Relaxed structures from a DFT study of interstitial F at the Ga core of the 90° Shockley partial in GaSb (F-43m)

They can include metastable forms and reference structures, such as a clean host or a free molecule. Learned potentials proposed many of the starting structures, and made any amorphous part.

The defect in the dipole's cell (FGa288Sb288, charge -1), relaxed in r2SCAN:
577
Lattice="21.2393 -21.3152 0.0118 23.7565 21.3152 -0.032 0 0 17.3492" pbc="T T T"
Sb 22.119 -18.209 0.012
Ga 24.594 -17.308 0.009
Sb 24.488 -14.652 0.007
Sb 16.975 -14.64 0.009
Ga 19.485 -13.749 0.012
Ga 26.955 -13.721 0.001
Sb 11.888 -11.109 0.013
Sb 19.445 -11.087 0.009
Sb 26.92 -11.079 -0.001
Ga 21.954 -10.206 0.005
Sb 29.427 -7.566 -0.005
Sb 21.988 -7.546 0.006
Ga 24.494 -6.656 0.002
Ga 31.918 -6.703 0.016
Sb 31.965 -4.052 0.015
Sb 9.215 -3.961 0.029
Sb 17.108 -3.987 -0.004
Sb 24.61 -3.995 0.003
Ga 4.145 -3.112 0.023
Ga 19.655 -3.11 0
Ga 27.12 -3.096 -0.006
Sb 20.011 -0.462 0.001
Ga 1.228 0.446 0.034
Sb 22.852 3.103 -0.003
Sb 38.35 3.062 0.006
Sb 15.515 3.23 -0.002
Ga 25.375 4.012 -0.004
Ga 40.848 4.017 -0.011
Ga 17.991 4.053 0
Sb 33.096 6.607 0.025
Sb 18.063 6.685 0.004
Sb 25.497 6.668 -0.002
Ga 35.632 7.517 -0.012
Ga 20.547 7.563 -0.004
Ga 28.019 7.552 0.003
Sb 20.571 10.21 0.001
Sb 28.06 10.214 0.001
Ga 15.606 11.044 0.024
Ga 23.057 11.107 -0.008
Ga 30.581 11.101 0.016
Sb 23.022 13.763 -0.009
Sb 30.53 13.77 0.007
Ga 18.051 14.572 -0.015
Ga 25.517 14.652 -0.006
Sb 25.404 17.31 -0.02
Ga 20.402 18.181 -0.016
Sb 3.766 -0.453 0.098
Ga 8.598 0.432 0.073
Ga 33.072 3.915 0.07
Sb 15.581 13.681 0.066
Ga 34.465 -3.262 0.188
Ga 14.943 0.67 0.344
Sb 34.983 -0.683 0.694
Ga 12.658 0.658 1.356
Sb 37.621 -0.657 1.919
Sb 13.23 -3.847 2.001
Sb 11.875 3.154 2.018
Sb 30.625 -11.101 2.143
Sb 10.639 -7.523 2.092
Ga 13.15 -6.546 2.112
Ga 15.848 -3.041 2.137
Sb 31.102 -0.497 2.122
Ga 26.276 0.46 2.093
Ga 42.512 0.471 2.14
Ga 7.03 4.05 2.121
Ga 14.286 4.145 2.132
Ga 9.415 7.587 2.095
Sb 21.651 17.287 2.15
Ga 24.121 18.191 2.149
Sb 18.388 -18.193 2.179
Ga 20.878 -17.294 2.182
Sb 20.752 -14.641 2.177
Sb 28.189 -14.625 2.152
Ga 15.658 -13.794 2.177
Ga 23.245 -13.755 2.172
Sb 15.651 -11.108 2.168
Sb 23.201 -11.1 2.17
Ga 33.124 -10.29 2.158
Ga 10.606 -10.197 2.176
Ga 18.174 -10.206 2.18
Ga 25.69 -10.204 2.171
Sb 33.112 -7.664 2.164
Sb 25.716 -7.552 2.169
Sb 18.216 -7.533 2.184
Ga 20.741 -6.659 2.176
Ga 28.209 -6.674 2.161
Sb 5.441 -3.992 2.196
Sb 20.863 -3.995 2.185
Sb 28.302 -4.017 2.162
Ga 38.002 -3.271 2.167
Ga 30.796 -3.155 2.187
Ga 23.389 -3.095 2.168
Ga 7.928 -3.006 2.22
Sb 16.417 -0.428 2.244
Sb 23.727 -0.445 2.151
Ga 18.904 0.446 2.201
Ga 5.072 0.464 2.246
Sb 4.59 3.106 2.168
Sb 19.147 3.102 2.172
Sb 26.632 3.106 2.152
Ga 36.935 3.863 2.167
Ga 21.641 4.001 2.168
Ga 29.202 3.968 2.16
Sb 29.29 6.64 2.163
Sb 36.884 6.57 2.157
Sb 21.76 6.656 2.166
Sb 14.35 6.755 2.167
Ga 31.832 7.51 2.207
Ga 16.844 7.559 2.173
Ga 24.257 7.563 2.166
Sb 16.852 10.191 2.188
Sb 24.3 10.221 2.164
Sb 31.846 10.198 2.194
Ga 19.327 11.086 2.17
Ga 26.805 11.118 2.17
Sb 19.288 13.732 2.169
Sb 26.793 13.779 2.164
Ga 21.761 14.634 2.16
Ga 29.32 14.646 2.241
Sb 23.772 20.851 2.159
Ga 35.586 -6.817 2.276
Sb 34.287 3.011 2.292
Sb 35.559 -4.187 2.375
Sb 7.656 -0.346 2.403
Ga 33.548 0.447 2.61
Sb 12.695 -0.389 3.874
Ga 12.065 -3.004 4.234
Sb 41.226 -0.466 4.245
Ga 29.871 0.45 4.242
Ga 38.653 0.452 4.202
Ga 10.672 4.101 4.218
Sb 10.654 6.731 4.249
Sb 22.127 -18.205 4.349
Sb 16.97 -14.651 4.342
Sb 24.48 -14.654 4.342
Ga 19.482 -13.76 4.343
Ga 26.959 -13.769 4.335
Sb 19.446 -11.099 4.342
Sb 26.906 -11.123 4.334
Ga 29.387 -10.254 4.318
Ga 14.403 -10.156 4.33
Ga 21.954 -10.215 4.339
Sb 21.99 -7.556 4.339
Sb 29.381 -7.622 4.329
Sb 14.419 -7.474 4.302
Ga 31.88 -6.85 4.332
Ga 24.491 -6.658 4.335
Ga 9.916 -6.305 4.349
F 11.772 -5.658 4.319
Sb 31.88 -4.234 4.33
Sb 24.609 -4.001 4.331
Ga 19.608 -3.09 4.348
Ga 27.112 -3.107 4.327
Sb 27.383 -0.453 4.303
Ga 1.249 0.457 4.328
Sb 15.441 3.107 4.276
Sb 22.866 3.104 4.333
Sb 38.319 3.095 4.32
Sb 8.205 3.221 4.322
Ga 17.924 3.987 4.334
Ga 25.39 4.008 4.324
Ga 40.843 4.006 4.307
Sb 18.035 6.64 4.34
Sb 25.512 6.671 4.327
Ga 20.522 7.533 4.333
Ga 35.627 7.519 4.335
Ga 13.125 7.596 4.334
Ga 28.034 7.57 4.326
Sb 13.116 10.219 4.34
Sb 20.558 10.184 4.333
Sb 28.09 10.239 4.327
Ga 23.043 11.093 4.334
Ga 30.592 11.224 4.336
Sb 23.008 13.749 4.329
Sb 30.78 13.889 4.33
Ga 18.051 14.594 4.347
Ga 25.5 14.636 4.326
Sb 25.385 17.294 4.318
Ga 20.408 18.198 4.314
Ga 24.601 -17.302 4.35
Sb 11.881 -11.099 4.353
Ga 16.955 -6.617 4.353
Sb 39.215 -4.073 4.362
Sb 17.036 -3.938 4.363
Sb 9.368 -3.679 4.364
Ga 4.117 -3.119 4.352
Sb 3.755 -0.458 4.351
Sb 19.989 -0.442 4.422
Ga 15.158 0.439 4.39
Ga 22.536 0.452 4.359
Sb 30.433 3.065 4.357
Sb 33.089 6.597 4.406
Ga 15.617 11.029 4.366
Sb 15.601 13.656 4.406
Ga 34.289 -3.289 4.541
Ga 33.055 3.903 4.466
Ga 8.787 0.648 4.686
Sb 33.802 -0.695 5.065
Ga 11.08 0.638 5.676
Sb 31.151 -0.669 6.262
Sb 37.664 -0.504 6.434
Ga 42.492 0.455 6.42
Sb 11.816 3.132 6.367
Ga 9.427 7.571 6.438
Ga 29.304 14.617 6.418
Sb 18.36 -18.206 6.513
Ga 20.858 -17.309 6.517
Sb 20.739 -14.652 6.517
Sb 28.188 -14.616 6.519
Ga 23.235 -13.767 6.515
Ga 15.705 -13.742 6.513
Sb 15.674 -11.075 6.498
Sb 23.189 -11.111 6.512
Sb 30.63 -11.107 6.485
Ga 33.115 -10.254 6.52
Ga 10.609 -10.196 6.535
Ga 18.194 -10.195 6.508
Ga 25.679 -10.221 6.501
Sb 25.698 -7.571 6.506
Sb 33.108 -7.628 6.529
Sb 18.234 -7.533 6.505
Ga 20.755 -6.658 6.507
Ga 28.19 -6.711 6.5
Ga 13.151 -6.542 6.47
Sb 28.253 -4.067 6.503
Sb 5.414 -4.026 6.51
Sb 20.877 -4 6.5
Sb 13.232 -3.845 6.495
Ga 30.742 -3.27 6.478
Ga 37.961 -3.169 6.509
Ga 23.402 -3.101 6.502
Ga 7.888 -3.033 6.517
Sb 23.752 -0.453 6.516
Ga 26.258 0.479 6.494
Sb 4.591 3.119 6.509
Sb 19.125 3.092 6.507
Sb 26.614 3.121 6.503
Ga 14.3 4 6.46
Ga 21.634 3.988 6.498
Ga 29.164 4.007 6.496
Ga 37.04 3.992 6.526
Ga 7.042 4.063 6.518
Sb 21.754 6.648 6.501
Sb 14.327 6.65 6.482
Sb 29.275 6.668 6.504
Sb 36.95 6.658 6.501
Ga 16.812 7.521 6.51
Ga 24.256 7.547 6.496
Ga 31.81 7.551 6.539
Sb 16.84 10.163 6.532
Sb 24.297 10.206 6.499
Sb 31.84 10.226 6.499
Ga 19.322 11.056 6.502
Ga 26.802 11.099 6.491
Sb 19.296 13.702 6.5
Sb 26.78 13.759 6.489
Ga 21.76 14.641 6.496
Sb 21.654 17.299 6.488
Ga 24.127 18.203 6.486
Sb 23.799 20.866 6.463
Sb 10.644 -7.52 6.601
Ga 35.594 -6.805 6.579
Sb 35.566 -4.174 6.648
Ga 15.81 -3 6.566
Sb 7.323 -0.418 6.62
Ga 4.846 0.459 6.558
Ga 18.678 0.452 6.582
Sb 34.52 3.064 6.636
Sb 16.082 -0.342 6.735
Ga 35.237 0.492 6.945
Sb 11.065 -0.413 8.195
Ga 30.135 0.453 8.544
Sb 14.457 -7.51 8.629
Ga 11.718 -3.004 8.551
Sb 27.55 -0.456 8.595
Sb 41.384 -0.468 8.626
Ga 38.902 0.436 8.554
Sb 30.471 3.094 8.636
Ga 10.688 4.084 8.554
Sb 10.647 6.711 8.605
Ga 13.13 7.553 8.647
Sb 22.119 -18.209 8.687
Ga 24.594 -17.309 8.687
Sb 24.488 -14.652 8.683
Sb 16.975 -14.64 8.686
Ga 19.485 -13.749 8.688
Ga 26.955 -13.721 8.675
Sb 11.888 -11.106 8.7
Sb 19.445 -11.087 8.684
Sb 26.92 -11.079 8.673
Ga 14.41 -10.182 8.672
Ga 21.954 -10.206 8.681
Ga 29.411 -10.211 8.653
Sb 29.427 -7.566 8.668
Sb 21.988 -7.546 8.682
Ga 16.988 -6.652 8.684
Ga 24.494 -6.656 8.677
Ga 31.918 -6.703 8.69
Ga 9.28 -6.631 8.711
Sb 31.965 -4.052 8.689
Sb 39.206 -4.103 8.654
Sb 9.213 -3.96 8.682
Sb 17.111 -3.988 8.672
Sb 24.61 -3.995 8.676
Ga 4.144 -3.112 8.687
Ga 19.657 -3.11 8.677
Ga 27.12 -3.096 8.668
Sb 20.012 -0.462 8.676
Ga 1.228 0.446 8.71
Ga 22.523 0.456 8.66
Sb 8.268 3.111 8.659
Sb 22.853 3.103 8.672
Sb 38.35 3.062 8.679
Sb 15.514 3.231 8.673
Ga 33.072 3.916 8.743
Ga 25.376 4.012 8.671
Ga 40.848 4.017 8.665
Ga 17.991 4.052 8.675
Sb 33.096 6.608 8.695
Sb 18.063 6.685 8.679
Sb 25.497 6.669 8.672
Ga 35.631 7.519 8.673
Ga 20.546 7.563 8.671
Ga 28.019 7.552 8.675
Sb 13.123 10.18 8.656
Sb 20.571 10.209 8.676
Sb 28.061 10.214 8.67
Ga 15.606 11.044 8.699
Ga 23.057 11.107 8.666
Ga 30.582 11.102 8.682
Sb 15.581 13.68 8.741
Sb 23.022 13.763 8.663
Sb 30.532 13.77 8.657
Ga 18.051 14.572 8.659
Ga 25.516 14.652 8.656
Sb 25.403 17.31 8.657
Ga 20.401 18.181 8.658
Sb 3.767 -0.453 8.772
Ga 8.598 0.434 8.754
Ga 34.464 -3.262 8.862
Ga 14.95 0.669 9.011
Sb 34.983 -0.683 9.368
Ga 12.657 0.653 10.007
Sb 37.621 -0.657 10.593
Sb 13.226 -3.867 10.68
Sb 11.877 3.147 10.694
Sb 28.188 -14.624 10.827
Ga 23.246 -13.756 10.848
Sb 15.653 -11.109 10.846
Sb 23.203 -11.101 10.845
Sb 30.625 -11.102 10.818
Ga 33.124 -10.29 10.833
Ga 25.691 -10.204 10.845
Sb 33.112 -7.664 10.839
Sb 25.719 -7.552 10.843
Ga 28.211 -6.673 10.835
Ga 13.184 -6.559 10.76
Sb 28.303 -4.017 10.836
Ga 38.002 -3.272 10.841
Ga 15.855 -3.053 10.816
Ga 23.394 -3.094 10.843
Sb 31.103 -0.497 10.796
Sb 23.729 -0.444 10.826
Ga 26.278 0.462 10.768
Ga 42.511 0.47 10.815
Sb 4.595 3.097 10.842
Sb 19.145 3.099 10.846
Sb 26.635 3.108 10.827
Ga 36.936 3.858 10.843
Ga 21.64 3.999 10.843
Ga 29.205 3.971 10.834
Ga 7.03 4.053 10.796
Ga 14.286 4.142 10.807
Sb 29.294 6.645 10.835
Sb 36.887 6.564 10.833
Sb 21.76 6.655 10.841
Sb 14.349 6.753 10.842
Ga 9.416 7.586 10.769
Ga 16.843 7.557 10.848
Ga 24.257 7.563 10.84
Sb 24.301 10.221 10.839
Ga 19.327 11.085 10.845
Ga 26.808 11.116 10.837
Sb 19.287 13.731 10.843
Sb 26.781 13.779 10.836
Ga 21.761 14.633 10.833
Ga 29.291 14.678 10.837
Sb 21.65 17.286 10.825
Ga 24.119 18.191 10.823
Sb 23.771 20.85 10.834
Sb 18.389 -18.195 10.854
Ga 20.879 -17.295 10.857
Sb 20.754 -14.643 10.851
Ga 15.66 -13.795 10.856
Ga 10.623 -10.162 10.866
Ga 18.178 -10.208 10.856
Sb 10.636 -7.465 10.858
Sb 18.222 -7.535 10.866
Ga 20.747 -6.659 10.856
Sb 5.455 -3.97 10.867
Sb 20.869 -3.995 10.86
Ga 30.797 -3.154 10.861
Ga 7.969 -3.03 10.896
Sb 16.411 -0.435 10.918
Ga 18.901 0.443 10.876
Ga 5.082 0.451 10.922
Ga 31.84 7.509 10.879
Sb 16.851 10.19 10.863
Sb 31.866 10.203 10.851
Ga 35.586 -6.817 10.95
Sb 35.559 -4.187 11.05
Sb 34.287 3.011 10.966
Sb 7.674 -0.364 11.088
Ga 33.549 0.446 11.285
Sb 12.667 -0.386 12.544
Ga 12.082 -2.984 12.902
Sb 41.226 -0.467 12.919
Ga 38.653 0.448 12.876
Ga 29.872 0.451 12.917
Ga 10.672 4.101 12.892
Sb 10.653 6.731 12.922
Sb 22.129 -18.206 13.024
Ga 24.606 -17.308 13.025
Sb 16.973 -14.654 13.017
Sb 24.482 -14.659 13.017
Ga 19.485 -13.763 13.018
Ga 26.958 -13.768 13.01
Sb 11.883 -11.107 13.028
Sb 19.45 -11.102 13.016
Sb 26.906 -11.122 13.009
Ga 29.388 -10.254 12.992
Ga 14.397 -10.158 13.004
Ga 21.958 -10.216 13.014
Sb 21.999 -7.558 13.014
Sb 29.382 -7.621 13.003
Sb 14.411 -7.465 12.977
Ga 31.881 -6.85 13.007
Ga 24.498 -6.658 13.01
Ga 16.959 -6.611 13.028
Ga 9.392 -6.503 13.03
Sb 31.88 -4.233 13.004
Sb 39.214 -4.073 13.036
Sb 24.612 -4.001 13.006
Sb 17.046 -3.937 13.039
Sb 9.412 -3.792 13.034
Ga 4.118 -3.121 13.026
Ga 19.619 -3.088 13.023
Ga 27.115 -3.106 13.002
Sb 3.756 -0.461 13.026
Sb 27.385 -0.452 12.978
Ga 1.248 0.456 13.002
Ga 22.537 0.453 13.034
Sb 15.434 3.095 12.951
Sb 22.866 3.104 13.008
Sb 30.434 3.066 13.032
Sb 38.321 3.091 12.994
Sb 8.205 3.222 12.997
Ga 17.919 3.98 13.009
Ga 25.392 4.008 12.998
Ga 40.844 4.003 12.982
Sb 18.032 6.634 13.015
Sb 25.513 6.672 13.002
Ga 20.52 7.53 13.008
Ga 35.63 7.509 13.01
Ga 13.125 7.596 13.009
Ga 28.038 7.565 13
Sb 13.116 10.219 13.014
Sb 20.557 10.182 13.007
Sb 28.087 10.237 13.001
Ga 15.616 11.029 13.04
Ga 23.043 11.091 13.008
Ga 30.612 11.147 13.011
Sb 23.005 13.747 13.004
Sb 30.618 13.835 13.002
Ga 18.052 14.594 13.021
Ga 25.495 14.639 13
Sb 25.386 17.296 12.993
Ga 20.407 18.197 12.988
Sb 19.988 -0.441 13.097
Ga 15.151 0.422 13.066
Ga 33.056 3.901 13.141
Sb 33.091 6.596 13.081
Sb 15.601 13.656 13.081
Ga 34.289 -3.289 13.216
Ga 8.788 0.653 13.363
Sb 33.802 -0.695 13.74
Ga 11.071 0.642 14.372
Sb 31.152 -0.669 14.936
Sb 11.817 3.136 15.042
Sb 37.664 -0.505 15.109
Ga 42.492 0.454 15.094
Ga 14.302 3.999 15.136
Ga 9.426 7.572 15.111
Sb 23.798 20.866 15.137
Sb 18.361 -18.207 15.187
Ga 20.859 -17.31 15.191
Sb 20.741 -14.653 15.192
Sb 28.187 -14.615 15.193
Ga 23.237 -13.769 15.188
Ga 15.707 -13.743 15.184
Sb 15.676 -11.074 15.169
Sb 23.191 -11.112 15.186
Sb 30.629 -11.106 15.159
Ga 33.115 -10.254 15.194
Ga 10.624 -10.169 15.197
Ga 18.198 -10.197 15.182
Ga 25.68 -10.221 15.176
Sb 25.701 -7.571 15.181
Sb 33.108 -7.628 15.204
Sb 10.635 -7.472 15.188
Sb 18.24 -7.535 15.174
Ga 20.761 -6.658 15.177
Ga 28.192 -6.711 15.175
Ga 13.179 -6.561 15.175
Sb 28.254 -4.067 15.178
Sb 5.428 -4.006 15.187
Sb 20.882 -4 15.176
Sb 13.214 -3.867 15.157
Ga 30.742 -3.27 15.153
Ga 37.96 -3.17 15.185
Ga 7.929 -3.059 15.19
Ga 23.406 -3.1 15.176
Ga 15.808 -3.012 15.233
Sb 23.753 -0.452 15.19
Ga 4.855 0.447 15.233
Ga 26.259 0.48 15.168
Sb 4.596 3.11 15.185
Sb 19.122 3.088 15.181
Sb 26.616 3.123 15.178
Ga 21.631 3.986 15.172
Ga 29.166 4.009 15.171
Ga 37.042 3.986 15.199
Ga 7.042 4.065 15.192
Sb 14.327 6.65 15.156
Sb 21.754 6.647 15.175
Sb 29.279 6.672 15.18
Sb 36.954 6.651 15.172
Ga 16.812 7.521 15.184
Ga 24.256 7.547 15.171
Ga 31.817 7.549 15.217
Sb 16.839 10.163 15.206
Sb 24.298 10.206 15.173
Sb 31.858 10.228 15.191
Ga 19.322 11.055 15.177
Ga 26.805 11.096 15.173
Sb 19.296 13.701 15.175
Sb 26.768 13.758 15.166
Ga 21.76 14.64 15.172
Ga 29.276 14.648 15.169
Sb 21.654 17.299 15.162
Ga 24.126 18.203 15.161
Ga 35.594 -6.804 15.254
Sb 35.565 -4.174 15.323
Sb 7.334 -0.44 15.286
Ga 18.671 0.446 15.257
Sb 34.52 3.063 15.311
Sb 16.069 -0.35 15.415
Ga 35.237 0.491 15.62
Sb 11.072 -0.411 16.884
Ga 11.72 -3.004 17.235
Ga 38.902 0.436 17.229
Ga 30.135 0.453 17.219
Ga 10.686 4.088 17.229
Ga 14.409 -10.181 17.34
Ga 29.411 -10.211 17.328
Sb 14.456 -7.507 17.323
Ga 16.988 -6.65 17.342
Ga 9.278 -6.632 17.34
Sb 39.206 -4.102 17.329
Sb 27.55 -0.456 17.27
Sb 41.384 -0.468 17.301
Ga 22.522 0.456 17.332
Sb 8.268 3.11 17.33
Sb 30.471 3.094 17.311
Sb 10.646 6.714 17.279
Ga 13.13 7.553 17.321
Sb 13.123 10.181 17.33
